Relaxed structures from a DFT study of H at the Σ11 (332)[1-10] symmetric tilt grain boundary in fcc Cu

They can include metastable forms and reference structures, such as a clean host or a free molecule. Learned potentials proposed many of the starting structures, and made any amorphous part.

A periodic cell (Cu248H), relaxed in r2SCAN with the first 40 atoms held:
249
Lattice="10.1135 0 0 5.0567 11.8591 0 0 0 24.1077" pbc="T T T"
Cu 1.264 0.145 0.593
Cu 3.793 0.145 0.593
Cu 6.321 0.145 0.593
Cu 8.849 0.145 0.593
Cu 2.528 2.314 0.646
Cu 5.057 2.314 0.646
Cu 7.585 2.314 0.646
Cu 10.113 2.314 0.646
Cu 3.793 4.415 1.07
Cu 6.321 4.415 1.07
Cu 8.849 4.415 1.07
Cu 11.377 4.415 1.07
Cu 5.057 6.715 1.414
Cu 7.585 6.715 1.414
Cu 10.113 6.715 1.414
Cu 12.641 6.715 1.414
Cu 6.321 8.959 1.498
Cu 8.849 8.959 1.498
Cu 11.377 8.959 1.498
Cu 13.906 8.959 1.498
Cu 3.793 3.03 22.609
Cu 6.321 3.03 22.609
Cu 8.849 3.03 22.609
Cu 11.377 3.03 22.609
Cu 2.528 0.786 22.694
Cu 5.057 0.786 22.694
Cu 7.585 0.786 22.694
Cu 10.113 0.786 22.694
Cu 6.321 10.344 23.037
Cu 8.849 10.344 23.037
Cu 11.377 10.344 23.037
Cu 13.906 10.344 23.037
Cu 3.793 6.074 23.515
Cu 6.321 6.074 23.515
Cu 8.849 6.074 23.515
Cu 11.377 6.074 23.515
Cu 5.057 8.244 23.462
Cu 7.585 8.244 23.462
Cu 10.113 8.244 23.462
Cu 12.641 8.244 23.462
Cu 5.057 10.946 2.362
Cu 7.585 10.946 2.362
Cu 10.114 10.946 2.363
Cu 12.642 10.946 2.362
Cu 1.264 1.305 2.696
Cu 3.793 1.305 2.697
Cu 6.321 1.304 2.697
Cu 8.849 1.305 2.696
Cu 2.528 3.448 2.984
Cu 5.056 3.448 2.983
Cu 7.585 3.448 2.983
Cu 10.113 3.448 2.983
Cu 3.793 5.648 3.294
Cu 6.321 5.648 3.294
Cu 8.849 5.649 3.295
Cu 11.377 5.649 3.295
Cu 5.057 7.88 3.577
Cu 7.586 7.88 3.577
Cu 10.114 7.881 3.577
Cu 12.641 7.88 3.576
Cu 6.32 9.932 4.18
Cu 8.848 9.934 4.184
Cu 11.377 9.934 4.184
Cu 13.905 9.932 4.181
Cu 2.528 0.225 4.613
Cu 5.055 0.225 4.616
Cu 7.584 0.225 4.613
Cu 10.112 0.226 4.612
Cu 1.263 2.406 4.917
Cu 3.792 2.407 4.918
Cu 6.319 2.406 4.917
Cu 8.848 2.406 4.918
Cu 2.528 4.588 5.206
Cu 5.057 4.588 5.208
Cu 7.585 4.588 5.206
Cu 10.113 4.588 5.207
Cu 3.792 6.781 5.514
Cu 6.322 6.781 5.514
Cu 8.85 6.781 5.517
Cu 11.377 6.781 5.517
Cu 5.056 8.893 6.022
Cu 7.585 8.893 6.021
Cu 10.113 8.895 6.023
Cu 12.641 8.893 6.021
Cu 6.321 11 6.527
Cu 8.849 11.003 6.536
Cu 11.378 11.003 6.536
Cu 13.906 11 6.527
Cu 2.53 1.337 6.839
Cu 5.057 1.339 6.843
Cu 7.584 1.337 6.839
Cu 10.114 1.336 6.84
Cu 3.794 3.521 7.132
Cu 6.323 3.521 7.132
Cu 8.85 3.521 7.13
Cu 11.38 3.521 7.13
Cu 2.528 5.699 7.434
Cu 5.058 5.7 7.433
Cu 7.587 5.699 7.434
Cu 10.114 5.697 7.436
Cu 3.792 7.849 7.857
Cu 6.322 7.849 7.856
Cu 8.851 7.853 7.86
Cu 11.377 7.853 7.86
Cu 5.056 9.898 8.473
Cu 7.584 9.9 8.473
Cu 10.113 9.903 8.48
Cu 12.641 9.9 8.473
Cu 1.269 0.273 8.745
Cu 8.845 0.273 8.745
Cu 3.794 0.28 8.757
Cu 6.319 0.28 8.757
Cu 2.533 2.482 9.063
Cu 5.058 2.484 9.066
Cu 7.583 2.481 9.063
Cu 10.115 2.483 9.059
Cu 3.794 4.628 9.354
Cu 6.319 4.627 9.354
Cu 8.847 4.622 9.357
Cu 11.379 4.623 9.357
Cu 5.056 6.846 9.679
Cu 7.583 6.843 9.679
Cu 10.113 6.836 9.678
Cu 12.642 6.843 9.679
Cu 3.788 8.82 10.57
Cu 6.322 8.819 10.57
Cu 8.851 8.813 10.565
Cu 11.372 8.813 10.566
Cu 5.058 11.031 10.626
Cu 7.604 11.058 10.631
Cu 10.113 11.068 10.64
Cu 12.624 11.058 10.631
Cu 1.307 1.537 10.973
Cu 3.802 1.521 10.986
Cu 6.316 1.521 10.986
Cu 8.812 1.539 10.973
Cu 2.532 3.631 11.412
Cu 5.057 3.627 11.405
Cu 7.583 3.631 11.411
Cu 10.114 3.637 11.41
Cu 3.794 5.799 11.457
Cu 6.319 5.799 11.457
Cu 8.847 5.802 11.458
Cu 11.379 5.802 11.458
H 10.114 0.616 11.721
Cu 8.853 11.717 12.645
Cu 11.375 11.716 12.645
Cu 5.057 9.519 12.719
Cu 7.587 9.538 12.704
Cu 10.113 9.546 12.703
Cu 12.64 9.539 12.704
Cu 6.351 11.693 12.655
Cu 13.878 11.694 12.655
Cu 3.787 7.437 13.138
Cu 6.323 7.436 13.137
Cu 8.85 7.447 13.132
Cu 11.374 7.448 13.132
Cu 3.794 2.905 13.55
Cu 6.322 2.905 13.549
Cu 5.056 5.147 13.466
Cu 2.529 5.152 13.467
Cu 7.583 5.153 13.467
Cu 10.113 5.155 13.466
Cu 1.267 2.923 13.578
Cu 8.848 2.922 13.578
Cu 2.53 0.921 14.421
Cu 5.057 0.919 14.418
Cu 7.584 0.92 14.42
Cu 10.113 0.91 14.437
Cu 6.318 10.552 14.759
Cu 8.847 10.557 14.752
Cu 11.377 10.557 14.752
Cu 13.906 10.552 14.759
Cu 7.585 8.411 15.047
Cu 10.112 8.414 15.044
Cu 12.64 8.411 15.047
Cu 5.056 8.406 15.051
Cu 3.792 6.208 15.358
Cu 6.319 6.208 15.358
Cu 8.848 6.212 15.355
Cu 11.377 6.212 15.355
Cu 2.532 3.983 15.637
Cu 5.057 3.979 15.632
Cu 7.582 3.984 15.637
Cu 10.114 3.985 15.637
Cu 1.266 1.93 16.244
Cu 3.793 1.928 16.243
Cu 6.321 1.928 16.242
Cu 8.848 1.931 16.243
Cu 5.057 11.633 16.679
Cu 7.586 11.635 16.672
Cu 10.114 11.635 16.667
Cu 12.642 11.635 16.672
Cu 6.322 9.454 16.979
Cu 8.849 9.455 16.975
Cu 11.379 9.455 16.976
Cu 13.907 9.454 16.978
Cu 5.056 7.269 17.273
Cu 7.584 7.27 17.27
Cu 10.113 7.272 17.268
Cu 12.642 7.27 17.27
Cu 3.794 5.077 17.579
Cu 6.321 5.077 17.579
Cu 8.85 5.078 17.577
Cu 11.379 5.077 17.578
Cu 2.528 2.967 18.085
Cu 5.057 2.966 18.084
Cu 7.585 2.967 18.084
Cu 10.113 2.967 18.085
Cu 1.264 0.856 18.591
Cu 3.792 0.856 18.59
Cu 6.319 0.856 18.59
Cu 8.848 0.857 18.591
Cu 5.057 10.521 18.902
Cu 7.585 10.522 18.899
Cu 10.113 10.522 18.896
Cu 12.642 10.522 18.899
Cu 3.791 8.339 19.191
Cu 6.319 8.339 19.192
Cu 8.848 8.339 19.19
Cu 11.376 8.339 19.19
Cu 5.056 6.158 19.498
Cu 7.585 6.158 19.497
Cu 10.113 6.159 19.496
Cu 12.641 6.158 19.497
Cu 3.792 4.006 19.925
Cu 6.32 4.006 19.924
Cu 8.849 4.006 19.925
Cu 11.377 4.006 19.925
Cu 2.528 1.953 20.531
Cu 5.056 1.953 20.531
Cu 7.584 1.953 20.531
Cu 10.113 1.954 20.532
Cu 6.322 11.581 20.812
Cu 8.85 11.581 20.812
Cu 11.378 11.58 20.811
Cu 13.906 11.581 20.812
Cu 5.056 9.379 21.125
Cu 7.585 9.38 21.124
Cu 10.113 9.381 21.122
Cu 12.642 9.38 21.124
Cu 3.792 7.236 21.412
Cu 6.321 7.236 21.412
Cu 8.85 7.237 21.412
Cu 11.377 7.237 21.412
Cu 2.529 5.016 21.747
Cu 5.057 5.016 21.746
Cu 7.585 5.017 21.746
Cu 10.113 5.017 21.746

A periodic cell (Cu248H), relaxed in r2SCAN with the first 40 atoms held:
249
Lattice="10.1135 0 0 5.0567 11.8591 0 0 0 24.1077" pbc="T T T"
Cu 1.264 0.145 0.593
Cu 3.793 0.145 0.593
Cu 6.321 0.145 0.593
Cu 8.849 0.145 0.593
Cu 2.528 2.314 0.646
Cu 5.057 2.314 0.646
Cu 7.585 2.314 0.646
Cu 10.113 2.314 0.646
Cu 3.793 4.415 1.07
Cu 6.321 4.415 1.07
Cu 8.849 4.415 1.07
Cu 11.377 4.415 1.07
Cu 5.057 6.715 1.414
Cu 7.585 6.715 1.414
Cu 10.113 6.715 1.414
Cu 12.641 6.715 1.414
Cu 6.321 8.959 1.498
Cu 8.849 8.959 1.498
Cu 11.377 8.959 1.498
Cu 13.906 8.959 1.498
Cu 3.793 3.03 22.609
Cu 6.321 3.03 22.609
Cu 8.849 3.03 22.609
Cu 11.377 3.03 22.609
Cu 2.528 0.786 22.694
Cu 5.057 0.786 22.694
Cu 7.585 0.786 22.694
Cu 10.113 0.786 22.694
Cu 6.321 10.344 23.037
Cu 8.849 10.344 23.037
Cu 11.377 10.344 23.037
Cu 13.906 10.344 23.037
Cu 3.793 6.074 23.515
Cu 6.321 6.074 23.515
Cu 8.849 6.074 23.515
Cu 11.377 6.074 23.515
Cu 5.057 8.244 23.462
Cu 7.585 8.244 23.462
Cu 10.113 8.244 23.462
Cu 12.641 8.244 23.462
Cu 5.057 10.947 2.364
Cu 7.585 10.947 2.363
Cu 10.113 10.947 2.363
Cu 12.642 10.946 2.363
Cu 1.264 1.306 2.698
Cu 3.793 1.306 2.698
Cu 6.321 1.306 2.697
Cu 8.849 1.306 2.697
Cu 2.528 3.449 2.985
Cu 5.056 3.449 2.984
Cu 7.585 3.449 2.985
Cu 10.113 3.449 2.984
Cu 3.792 5.65 3.295
Cu 11.378 5.65 3.295
Cu 6.321 5.65 3.296
Cu 8.849 5.65 3.296
Cu 5.056 7.883 3.576
Cu 7.585 7.883 3.576
Cu 10.113 7.884 3.576
Cu 12.642 7.883 3.577
Cu 6.32 9.936 4.184
Cu 8.848 9.936 4.184
Cu 11.376 9.936 4.185
Cu 13.905 9.936 4.185
Cu 2.527 0.228 4.616
Cu 5.055 0.228 4.616
Cu 7.583 0.227 4.614
Cu 10.112 0.228 4.616
Cu 1.262 2.408 4.92
Cu 3.792 2.408 4.92
Cu 6.319 2.408 4.919
Cu 8.848 2.408 4.919
Cu 2.528 4.59 5.21
Cu 5.056 4.591 5.208
Cu 7.585 4.591 5.209
Cu 10.113 4.591 5.208
Cu 3.794 6.785 5.516
Cu 6.321 6.786 5.516
Cu 8.85 6.785 5.516
Cu 11.377 6.784 5.515
Cu 5.057 8.897 6.023
Cu 7.585 8.898 6.024
Cu 10.112 8.897 6.023
Cu 12.641 8.897 6.021
Cu 6.32 11.007 6.536
Cu 8.849 11.007 6.535
Cu 11.377 11.006 6.537
Cu 13.905 11.006 6.537
Cu 2.529 1.341 6.845
Cu 5.058 1.341 6.846
Cu 7.585 1.339 6.841
Cu 10.113 1.341 6.846
Cu 3.795 3.523 7.135
Cu 6.322 3.524 7.132
Cu 8.851 3.524 7.132
Cu 11.379 3.523 7.135
Cu 2.53 5.705 7.432
Cu 5.06 5.703 7.436
Cu 7.587 5.704 7.435
Cu 10.113 5.703 7.436
Cu 3.793 7.857 7.858
Cu 6.322 7.857 7.861
Cu 8.849 7.857 7.862
Cu 11.377 7.857 7.858
Cu 5.056 9.906 8.477
Cu 7.584 9.909 8.477
Cu 10.112 9.906 8.477
Cu 12.641 9.904 8.476
Cu 1.265 0.283 8.758
Cu 3.792 0.283 8.758
Cu 6.322 0.281 8.759
Cu 8.848 0.281 8.759
Cu 2.53 2.485 9.072
Cu 5.059 2.485 9.073
Cu 7.587 2.48 9.062
Cu 10.114 2.485 9.072
Cu 3.791 4.633 9.352
Cu 6.322 4.627 9.357
Cu 8.848 4.627 9.357
Cu 11.38 4.633 9.352
Cu 5.055 6.849 9.68
Cu 7.584 6.848 9.683
Cu 10.113 6.849 9.68
Cu 12.64 6.851 9.678
Cu 3.79 8.827 10.561
Cu 6.319 8.828 10.561
Cu 8.847 8.828 10.561
Cu 11.375 8.828 10.561
Cu 5.059 11.072 10.638
Cu 7.585 11.075 10.639
Cu 10.11 11.073 10.638
Cu 12.641 11.069 10.639
Cu 1.27 1.522 10.992
Cu 3.793 1.522 10.992
Cu 6.313 1.506 10.985
Cu 8.866 1.505 10.984
Cu 2.529 3.628 11.406
Cu 5.039 3.635 11.396
Cu 7.587 3.643 11.391
Cu 10.132 3.634 11.397
Cu 3.788 5.806 11.456
Cu 6.317 5.8 11.458
Cu 8.851 5.8 11.458
Cu 11.38 5.806 11.456
H 7.576 2.315 12.469
Cu 6.32 11.711 12.643
Cu 8.848 11.711 12.644
Cu 11.368 11.673 12.646
Cu 13.914 11.674 12.645
Cu 5.061 9.533 12.702
Cu 7.584 9.546 12.701
Cu 10.106 9.533 12.701
Cu 12.641 9.53 12.705
Cu 3.791 7.442 13.136
Cu 6.319 7.449 13.129
Cu 8.846 7.449 13.13
Cu 11.374 7.442 13.137
Cu 1.263 2.903 13.548
Cu 3.794 2.904 13.549
Cu 2.527 5.149 13.465
Cu 5.054 5.154 13.463
Cu 7.584 5.191 13.478
Cu 10.113 5.154 13.463
Cu 6.314 2.927 13.585
Cu 8.857 2.925 13.582
Cu 2.527 0.914 14.414
Cu 5.054 0.908 14.413
Cu 7.584 0.883 14.423
Cu 10.114 0.907 14.414
Cu 11.375 10.547 14.759
Cu 13.904 10.547 14.758
Cu 6.319 10.552 14.752
Cu 8.847 10.552 14.752
Cu 5.054 8.41 15.047
Cu 7.583 8.409 15.045
Cu 10.112 8.41 15.047
Cu 12.64 8.407 15.049
Cu 3.788 6.208 15.357
Cu 6.313 6.215 15.36
Cu 8.853 6.215 15.361
Cu 11.378 6.208 15.357
Cu 2.528 3.978 15.631
Cu 5.057 3.979 15.626
Cu 7.585 3.997 15.646
Cu 10.112 3.98 15.628
Cu 1.263 1.925 16.237
Cu 3.792 1.925 16.236
Cu 6.323 1.929 16.23
Cu 8.846 1.928 16.231
Cu 5.057 11.634 16.669
Cu 7.585 11.634 16.666
Cu 10.113 11.634 16.669
Cu 12.641 11.631 16.675
Cu 6.321 9.454 16.976
Cu 8.849 9.454 16.976
Cu 11.378 9.452 16.98
Cu 13.906 9.452 16.98
Cu 5.054 7.27 17.272
Cu 7.584 7.269 17.27
Cu 10.114 7.27 17.272
Cu 12.641 7.268 17.272
Cu 3.794 5.074 17.574
Cu 6.319 5.078 17.581
Cu 8.851 5.077 17.581
Cu 11.377 5.074 17.574
Cu 2.528 2.965 18.079
Cu 5.057 2.964 18.077
Cu 7.585 2.965 18.08
Cu 10.112 2.964 18.078
Cu 1.263 0.855 18.587
Cu 3.791 0.855 18.587
Cu 6.319 0.857 18.586
Cu 8.847 0.856 18.587
Cu 5.057 10.522 18.898
Cu 7.585 10.522 18.896
Cu 10.113 10.521 18.898
Cu 12.642 10.521 18.901
Cu 3.79 8.339 19.193
Cu 6.319 8.339 19.191
Cu 8.848 8.339 19.191
Cu 11.376 8.338 19.193
Cu 5.054 6.158 19.498
Cu 7.584 6.158 19.498
Cu 10.113 6.157 19.498
Cu 12.641 6.155 19.495
Cu 3.792 4.004 19.921
Cu 6.32 4.004 19.923
Cu 8.849 4.004 19.923
Cu 11.377 4.004 19.922
Cu 2.527 1.952 20.53
Cu 5.056 1.952 20.529
Cu 7.584 1.952 20.53
Cu 10.112 1.952 20.529
Cu 6.322 11.58 20.811
Cu 8.85 11.581 20.811
Cu 11.378 11.581 20.81
Cu 13.906 11.581 20.811
Cu 5.056 9.38 21.124
Cu 7.585 9.381 21.122
Cu 10.113 9.38 21.124
Cu 12.642 9.38 21.125
Cu 3.792 7.236 21.413
Cu 6.321 7.237 21.413
Cu 8.85 7.237 21.412
Cu 11.378 7.236 21.412
Cu 2.528 5.015 21.745
Cu 5.057 5.016 21.745
Cu 7.585 5.016 21.745
Cu 10.114 5.016 21.745

A periodic cell (Cu248H), relaxed in r2SCAN with the first 40 atoms held:
249
Lattice="10.1135 0 0 5.0567 11.8591 0 0 0 24.1077" pbc="T T T"
Cu 1.264 0.145 0.593
Cu 3.793 0.145 0.593
Cu 6.321 0.145 0.593
Cu 8.849 0.145 0.593
Cu 2.528 2.314 0.646
Cu 5.057 2.314 0.646
Cu 7.585 2.314 0.646
Cu 10.113 2.314 0.646
Cu 3.793 4.415 1.07
Cu 6.321 4.415 1.07
Cu 8.849 4.415 1.07
Cu 11.377 4.415 1.07
Cu 5.057 6.715 1.414
Cu 7.585 6.715 1.414
Cu 10.113 6.715 1.414
Cu 12.641 6.715 1.414
Cu 6.321 8.959 1.498
Cu 8.849 8.959 1.498
Cu 11.377 8.959 1.498
Cu 13.906 8.959 1.498
Cu 3.793 3.03 22.609
Cu 6.321 3.03 22.609
Cu 8.849 3.03 22.609
Cu 11.377 3.03 22.609
Cu 2.528 0.786 22.694
Cu 5.057 0.786 22.694
Cu 7.585 0.786 22.694
Cu 10.113 0.786 22.694
Cu 6.321 10.344 23.037
Cu 8.849 10.344 23.037
Cu 11.377 10.344 23.037
Cu 13.906 10.344 23.037
Cu 3.793 6.074 23.515
Cu 6.321 6.074 23.515
Cu 8.849 6.074 23.515
Cu 11.377 6.074 23.515
Cu 5.057 8.244 23.462
Cu 7.585 8.244 23.462
Cu 10.113 8.244 23.462
Cu 12.641 8.244 23.462
Cu 5.057 10.945 2.362
Cu 7.585 10.946 2.362
Cu 10.113 10.946 2.36
Cu 12.642 10.945 2.36
Cu 1.264 1.3 2.7
Cu 3.792 1.302 2.697
Cu 6.321 1.303 2.698
Cu 8.851 1.302 2.698
Cu 2.529 3.443 2.982
Cu 5.056 3.445 2.983
Cu 7.585 3.445 2.984
Cu 10.113 3.443 2.982
Cu 3.793 5.645 3.293
Cu 6.321 5.646 3.295
Cu 8.849 5.645 3.293
Cu 11.378 5.643 3.29
Cu 5.057 7.88 3.575
Cu 7.585 7.88 3.575
Cu 10.113 7.878 3.576
Cu 12.643 7.879 3.576
Cu 6.32 9.934 4.182
Cu 8.848 9.932 4.181
Cu 11.377 9.93 4.175
Cu 13.905 9.932 4.181
Cu 2.527 0.22 4.619
Cu 5.054 0.222 4.612
Cu 7.585 0.222 4.612
Cu 10.112 0.22 4.619
Cu 1.262 2.401 4.918
Cu 3.792 2.4 4.92
Cu 6.319 2.401 4.92
Cu 8.847 2.4 4.92
Cu 2.529 4.581 5.204
Cu 5.057 4.583 5.207
Cu 7.584 4.582 5.207
Cu 10.112 4.581 5.204
Cu 3.794 6.777 5.51
Cu 6.321 6.779 5.513
Cu 8.848 6.777 5.51
Cu 11.378 6.772 5.505
Cu 5.058 8.893 6.018
Cu 7.584 8.894 6.018
Cu 10.113 8.892 6.017
Cu 12.641 8.893 6.018
Cu 6.32 10.997 6.545
Cu 8.847 11 6.54
Cu 11.377 10.999 6.52
Cu 13.906 10.999 6.54
Cu 2.526 1.334 6.844
Cu 5.056 1.328 6.847
Cu 7.585 1.328 6.846
Cu 10.116 1.334 6.844
Cu 3.796 3.512 7.133
Cu 6.322 3.514 7.134
Cu 8.849 3.512 7.133
Cu 11.379 3.515 7.13
Cu 2.532 5.687 7.426
Cu 5.059 5.693 7.431
Cu 7.585 5.692 7.432
Cu 10.112 5.687 7.426
Cu 3.797 7.842 7.845
Cu 6.321 7.848 7.849
Cu 8.845 7.841 7.845
Cu 11.378 7.828 7.832
Cu 5.058 9.89 8.496
Cu 7.58 9.89 8.496
Cu 10.083 9.874 8.465
Cu 12.669 9.874 8.465
Cu 1.263 0.276 8.766
Cu 3.776 0.281 8.761
Cu 6.321 0.291 8.76
Cu 8.865 0.28 8.761
Cu 2.527 2.484 9.069
Cu 5.058 2.475 9.072
Cu 7.587 2.474 9.073
Cu 10.117 2.483 9.069
Cu 3.794 4.623 9.353
Cu 6.321 4.621 9.354
Cu 8.847 4.623 9.353
Cu 11.377 4.629 9.352
H 11.376 10.436 9.587
Cu 5.059 6.843 9.671
Cu 7.581 6.844 9.671
Cu 10.108 6.845 9.662
Cu 12.645 6.845 9.662
Cu 3.801 8.793 10.614
Cu 6.318 8.811 10.591
Cu 8.835 8.794 10.613
Cu 11.374 8.732 10.688
Cu 5.061 11.066 10.653
Cu 7.58 11.067 10.652
Cu 10.082 11.074 10.669
Cu 12.672 11.073 10.67
Cu 1.268 1.526 10.989
Cu 3.796 1.525 10.989
Cu 6.325 1.536 11.007
Cu 8.854 1.525 10.989
Cu 2.528 3.635 11.4
Cu 5.055 3.635 11.403
Cu 7.588 3.635 11.403
Cu 10.116 3.635 11.4
Cu 11.377 5.82 11.448
Cu 3.792 5.811 11.451
Cu 6.32 5.806 11.453
Cu 8.848 5.81 11.451
Cu 5.057 9.562 12.723
Cu 7.58 9.562 12.722
Cu 10.105 9.566 12.742
Cu 12.646 9.565 12.742
Cu 6.319 11.733 12.656
Cu 8.843 11.732 12.658
Cu 11.375 11.729 12.662
Cu 13.908 11.733 12.659
Cu 3.79 7.456 13.128
Cu 6.318 7.457 13.124
Cu 8.845 7.456 13.128
Cu 11.374 7.461 13.129
Cu 1.264 2.908 13.537
Cu 3.792 2.908 13.538
Cu 6.321 2.908 13.539
Cu 8.85 2.908 13.538
Cu 2.526 5.156 13.457
Cu 5.054 5.156 13.46
Cu 7.584 5.156 13.46
Cu 10.113 5.156 13.457
Cu 2.526 0.932 14.426
Cu 5.054 0.931 14.427
Cu 7.585 0.931 14.427
Cu 10.113 0.932 14.427
Cu 6.319 10.569 14.762
Cu 8.845 10.57 14.767
Cu 11.375 10.57 14.771
Cu 13.906 10.57 14.767
Cu 5.055 8.419 15.045
Cu 7.583 8.419 15.045
Cu 10.111 8.419 15.051
Cu 12.64 8.419 15.051
Cu 3.79 6.215 15.348
Cu 6.319 6.216 15.348
Cu 8.848 6.215 15.348
Cu 11.375 6.216 15.347
Cu 2.528 3.982 15.621
Cu 5.057 3.982 15.623
Cu 7.585 3.982 15.623
Cu 10.113 3.981 15.621
Cu 1.264 1.935 16.248
Cu 3.792 1.935 16.249
Cu 6.321 1.934 16.248
Cu 8.849 1.935 16.249
Cu 5.058 11.643 16.678
Cu 7.584 11.643 16.678
Cu 10.113 11.643 16.68
Cu 12.642 11.643 16.68
Cu 6.321 9.459 16.977
Cu 8.849 9.459 16.981
Cu 11.378 9.458 16.983
Cu 13.907 9.458 16.981
Cu 5.055 7.273 17.265
Cu 7.584 7.273 17.265
Cu 10.112 7.272 17.267
Cu 12.64 7.272 17.267
Cu 3.793 5.078 17.569
Cu 6.321 5.079 17.569
Cu 8.85 5.078 17.569
Cu 11.378 5.078 17.567
Cu 2.528 2.972 18.085
Cu 5.056 2.972 18.085
Cu 7.584 2.972 18.085
Cu 10.113 2.972 18.085
Cu 1.262 0.862 18.596
Cu 3.791 0.861 18.596
Cu 6.32 0.861 18.596
Cu 8.848 0.861 18.596
Cu 5.057 10.525 18.901
Cu 7.584 10.525 18.901
Cu 10.113 10.525 18.902
Cu 12.641 10.525 18.902
Cu 3.79 8.339 19.19
Cu 6.319 8.34 19.189
Cu 8.847 8.339 19.19
Cu 11.375 8.339 19.192
Cu 5.055 6.159 19.492
Cu 7.584 6.159 19.492
Cu 10.112 6.158 19.492
Cu 12.64 6.158 19.493
Cu 3.792 4.009 19.923
Cu 6.32 4.01 19.924
Cu 8.848 4.009 19.923
Cu 11.377 4.009 19.923
Cu 2.527 1.957 20.534
Cu 5.056 1.957 20.534
Cu 7.585 1.957 20.534
Cu 10.113 1.958 20.534
Cu 6.322 11.582 20.814
Cu 8.85 11.582 20.813
Cu 11.378 11.582 20.814
Cu 13.907 11.582 20.813
Cu 5.057 9.38 21.123
Cu 7.585 9.38 21.123
Cu 10.113 9.379 21.124
Cu 12.641 9.38 21.124
Cu 3.793 7.236 21.411
Cu 6.321 7.236 21.41
Cu 8.849 7.235 21.411
Cu 11.378 7.235 21.411
Cu 2.528 5.017 21.746
Cu 5.056 5.017 21.746
Cu 7.585 5.017 21.745
Cu 10.113 5.017 21.746
